Simulation summary

- β-gallium oxide, Hf_Ga–Li_Ga, global-minimum configuration found for each charge state: HSE06 (remark: its two charges lie on unlike sites or axes; not checked against measurements) transition level above valence band (+1/0) 0.86 eV, pressure coefficient of the transition level's height above the valence band (+1/0) 3 meV/GPa, pressure coefficient of the transition level's depth below the conduction band (+1/0) 43 meV/GPa
- Ta(CH₃)Cl₂* → TaCl₂* + CH₃* on TaN(101̄1) (ε phase, N-term.): harmonic transition-state theory on RPBE//rev-vdW-DF2 log10 of the forward rate constant in s⁻¹ (200 °C) 1.6, log10 of the forward rate constant in s⁻¹ (300 °C) 3.5, log10 of the forward rate constant in s⁻¹ (400 °C) 4.8, log10 of the backward rate constant in s⁻¹ (300 °C, per site at unit coverages) 0.6
- amorphous 2:3:1 indium-gallium-zinc oxide, O atom (neighbours Ga at 1.82 Å (which has 4 O), Ga at 1.93 Å (5 O), In at 2.19 Å (5 O), Zn at 2.31 Å (5 O); 2.58 Å from the defect) at an O vacancy (charge +2; the missing O was bonded to 2 In, 1 Ga and 1 Zn; nearest metals In at 2.3 Å, Zn at 2.3 Å, In at 2.9 Å, Ga at 2.9 Å and Ga at 3.4 Å), spectrum broadened by 1 eV, photon energies calibrated using the experimental ZnO peak: r²SCAN with a full core hole (remark: such values missed their lab check; a learned potential made the glass) onset of the O K-edge absorption (where the cross-section reaches 0.25 Mb) 532.35 eV, centroid of the O K-edge absorption (over 528 to 548 eV) 539.00 eV, peak energy of the O K-edge absorption (1st of 2 peaks) 534.9 eV, peak energy of the O K-edge absorption (2nd of 2 peaks) 538.5 eV
- gas-phase reaction RuI3 → RuI2 + I: CCSD(T)//PBE0-D3(BJ) (remark: not checked against measurements; spin-orbit coupling is treated only roughly; the program warned about an electronic state) bond dissociation enthalpy at 298 K 163.7 kJ/mol
- H₂SO₅-induced Ge–Ge bond oxidation in a GeH(OH)₂-GeH₃ cluster modeling elemental Ge under aqueous conditions, multi-step oxidation pathway, 3 extra explicit waters, 1 mol L⁻¹ pre-associated etchant: ωB97M-V/SMD//B3LYP-D4 (remark: this method missed its lab check; the change with temperature is unreliable; B3LYP-D4 and ωB97M-V disagree, so the saddle may be misplaced; probably too high, as this functional overestimates saddles with a long O-O bond; ωB97M-V's barriers for Ge and SiGe are far above those from measured etch rates) Gibbs energy barrier at 80 °C (largest rise from the reactants or any minimum reached first) 110.0 kJ/mol, log10 of the Eyring rate per bond in s⁻¹ (80 °C, 1 mol/L of preassociated etchant) -3.4, Gibbs energy barrier at 130 °C (largest rise from the reactants or any minimum reached first) 120.1 kJ/mol, log10 of the Eyring rate per bond in s⁻¹ (130 °C, 1 mol/L of preassociated etchant) -2.6
- O_i in a-Ga-Zn-O (Ga:Zn = 1:1), relative to (1/2)O₂ with EF at the CB minimum, site whose relaxed q = 0 state is a peroxy group, bonds in Å: first O to Ga 1.93 and Zn 2.02, second O to Zn 1.96 and 1.96: HSE06 (relaxed in HSE06) (remark: a learned potential made the glass; not checked against measurements, and a related check on crystals missed; one site in one model; may include the glass's own relaxation) formation energy (charge 0) 1.39 eV, formation energy (charge -1) 0.13 eV, formation energy (charge -2) -1.48 eV
- amorphous BN with sp² bonding, reaction B-N + HCl → B-Cl + H-N of one molecule with one B-N bond, minimum encountered when sampling such bonds: r²SCAN on r²SCAN+rVV10 geometries (remark: the same calculation in r2SCAN+rVV10 missed its lab check on reaction energies; the glass is a bond-switching model) reaction energy (from the free gas and the empty glass, negative if favourable) -2.20 eV
- aqueous oxidation of the Si-Ge bond of SiH2-Ge on an edge of a ten-atom cage cut from silicon and capped with H, as on a (100) face, with Si elsewhere (a cluster model of SiGe) by peracetic acid, 3 extra explicit H2O, [etchant] = 1 M, multistep oxidation, not the lowest path found: LC-ωPBE-D3(BJ)/SMD//B3LYP-D4 (remark: this method missed its lab check; ωB97M-V's barriers for Ge and SiGe are far above those from measured etch rates) Gibbs energy barrier at 25 °C (largest rise from the reactants or any minimum reached first) 139.3 kJ/mol
- monoclinic ZrO2 (P21/c), Ni on Zr's site, net spin 1 μB at charge +1 and 2 μB at charge 0: DD-r²SCAN (remark: the same atoms are lower as another defect; such values missed their lab check) vertical emission energy if radiative (electron capture at charge +1) 3.85 eV
- MgO (Fm-3m), Be migration by the vacancy mechanism, path: the lowest for long-range travel, on Mg's site, paired with a vacancy of Mg, charge -2: HSE06 (remark: a rival form or path lies close; not checked against measurements) migration volume (positive if pressure raises the barrier) 4.5 Å³, slope of the migration barrier with tensile biaxial strain in the (001) plane (minimum over orientations) -97 meV/%, slope of the migration barrier with tensile biaxial strain in the (001) plane (maximum over orientations) -41 meV/%, slope of the migration barrier with tensile strain under uniaxial stress along [110] (minimum over orientations) -138 meV/%, slope of the migration barrier with tensile strain under uniaxial stress along [110] (maximum over orientations) 45 meV/%
- amorphous Ga-Zn oxide (Ga:Zn = 1:5), Zn atom (with a share of the trapped electrons; neighbours O at 1.92, 2.06 and 2.15 Å; nearest metal Zn at 2.45 Å; 2.76 Å from the defect) at interstitial H (charge -1; as a hydroxyl; nearest metals Zn at 2.5 Å, Zn at 2.6 Å, Zn at 2.7 Å, Zn at 2.8 Å and Zn at 2.9 Å): r2SCAN (remark: not checked against measurements; a learned potential made the glass; metals trap two of the electrons, and in HSE06 such forms are almost never as stable as charge +1; includes a lasting rearrangement of the glass; without the cell's charged background, about 0.2 eV higher per unit of positive charge; with the core hole its sign may differ) initial-state Zn 1s binding-energy shift (relative to its element's mean in the defect-free film) 0.95 eV, initial-state Zn 1s binding-energy shift (relative to the same atom without the defect) 0.91 eV
- aqueous conversion of [Ag(C2HO4)(H2O)2] (distorted T-shaped, singlet, ligand bound by 1 carboxyl O, protonated at carboxyl O) to [Ag(C2HO4)(H2O)] (T-shaped, singlet, ligand bound by 2 carboxyl O, protonated at carboxyl O), balanced by liquid water; ligand, in any protonation state: oxalate: ωB97M-V/SMD//B3LYP-D4 with no outer waters (remark: not checked against measurements) standard Gibbs energy change at 25 °C -4.9 kJ/mol
- elementary step Ru(acac)3* → Ru(CH₃C(O)CHC(CH₂)O)(acac)2* + H* on Ru(101̄5) with 5.9 Si nm⁻² preadsorbed, 1.69 nm² cell, acac: acetylacetonate: rev-vdW-DF2 C-H distance in the transition state (breaking bond) 1.39 Å, magnitude of the transition state's imaginary frequency (rigid slab) 764 cm-1, net Bader charge on the adsorbate in the transition state -0.81 e, zero-point correction to the forward barrier -0.15 eV
- Si₃Ge (P-4m2) doped with 3.8×10²⁰ cm⁻³ phosphorus (1.04% of the Si sites), ordered alloy, periodic array of neutral dopants, site next to 4 Si, undoped r2SCAN lattice, site symmetry -42m, no SOC: LAK on r²SCAN geometries (remark: not checked against measurements; another form is close in energy, and other methods may prefer it) number of free electrons per dopant 1
- reaction SiH₂I₂* → SiH₂I* + I* on Ni-terminated δ-Ni₂Si(100) (axes b < a < c) precovered with 2.9 CH₂CHCH₂ per nm², supercell area of 1.05 nm²: r²SCAN+rVV10//rev-vdW-DF2 (remark: the same calculation in rev-vdW-DF2 missed its lab check on clean surfaces' barriers; the layer rearranges into a higher form than its reference, and a lower one may exist; the barrier may be too high, as the path starts above the reactants' lowest state; the saddle has no imaginary mode on a rigid slab; the barrier may be too low, as DFT didn't follow the whole path) reverse activation barrier from the separately adsorbed products 1.40 eV
- pristine (111) facet of Al, ordered monolayer of the phosphonic acid C11H25O3P (R-PO(OH)2 → RPO3H* + ½ H2, R = undecyl), 4.84 molecules per square nanometre, with 1 in the computational cell: rev-vdW-DF2 (remark: this kind of calculation missed its lab check; such tilts were far too large) tilt of the tails from the surface normal 35 degrees
- gallium phosphide (GaP) (F4̄3m), As substituting for Ga at the Ga core of a 30° Shockley partial, Burgers vector 1/6⟨112⟩, line along ⟨110⟩, glide plane (111), core structure: glide set, with its core atoms paired along the line, one defect per 15.4 Å of line: HSE06 on r²SCAN geometries (remark: the same calculation in r2SCAN missed its lab check in Si) binding energy to the dislocation (positive if they attract, charge 0) 1.26 eV
- hydrogen interstitial defect in amorphous Ga-Sn-Zn oxide of metal composition Ga:Sn:Zn = 1:2:4: DD-PBE0 (remark: a learned potential made the glass; not checked against measurements) standard deviation over sites of the transition level (+1/-1) 0.25 eV, standard deviation over sites of the transition level (+1/-1, after any downhill hop at each charge) 0.25 eV, standard deviation over sites of the transition level (+1/-1, counting only the hydride at -1) 0.18 eV
- amorphous 1:3:6 indium-gallium-zinc oxide, O atom (bonded to 1 In and 2 Zn; 3.72 Å from the defect) at an O vacancy with one H 2.4 Å away (charge -1; as H on metal; the missing O was bonded to 2 In, 1 Ga and 1 Zn; the metals nearest to the vacant site are In at 1.7 Å, Ga at 1.9 Å, Zn at 2.3 Å, In at 2.6 Å and Zn at 3.4 Å): r2SCAN (remark: not checked against measurements; a learned potential made the glass; it may ionize in a larger cell; metals trap two of the electrons, and in HSE06 such forms are almost never as stable as charge +1; without the cell's charged background, about 0.2 eV higher per unit of positive charge; with the core hole its sign may differ) initial-state O 1s binding-energy shift (relative to its element's mean in the defect-free film) -0.28 eV, initial-state O 1s binding-energy shift (relative to the same atom without the defect) 0.16 eV
- 4H-SiC(0001):H (1 H per top Si), etch step (*C)3Si• + HF(g) → (*C)3SiF + H(g) (the dangling bond taking F from HF), cell area 0.98 nm²: HSE06-D3(BJ)//r²SCAN+rVV10 with a ωB97M-V cluster correction (remark: not checked against measurements; on the hexagonally stacked one of this polytype's two terraces) adsorption energy before reaction (negative if bound) -0.12 eV, reaction energy (from the separated reactants to the separated products) -0.83 eV
- pristine (110) facet of Mo, ordered monolayer of the carboxylic acid C7H5F9O2 (R-COOH → RCOO* + ½ H2, R = 1H,1H,2H,2H-perfluorohexyl): r²SCAN+rVV10 on rev-vdW-DF2 geometries (remark: not checked against measurements; a small difference, which magnifies errors; at one density or more, a carboxylate has bent over, and binds through its carbon too) reaction energy per added molecule (on going from 2.38 to 2.86 per nm², negative if favourable) -2.6 eV, reaction energy per added molecule (on going from 2.86 to 3.58 per nm², negative if favourable) -3.4 eV
- HBr on GaAs(100)-(2×2) capped by As-S mixed dimers, coverage 0.78 × 10¹⁴ cm⁻², molecular state: r²SCAN+rVV10 net Bader charge on the adsorbate -0.06 e, vacuum level shift on adsorption 0.08 eV
- rhodium silicide (RhSi) (Pnma), Al hopping between interstitial positions, lattice parameters b < a < c: RPBE on r²SCAN geometries (remark: not checked against measurements) migration barrier (along [010]) 0.27 eV, migration barrier (within the (100) plane) 0.57 eV, migration barrier (in all three dimensions) 1.41 eV, solution energy at the highest saddle (against bulk Al) 2.08 eV, energy of the true interstitial above the lowest form, where it takes a host atom's site 0.09 eV, migration barrier as a true interstitial, never resting on a host atom's site 1.88 eV
- alpha-alumina, Niᵢ, overall spin moment 2 μB when the defect charge is +2, 1 μB when it is +1: r2SCAN (remark: this method missed its lab check) transition level above valence band (+2/+1) 3.84 eV, transition level below conduction band (+2/+1) 3.31 eV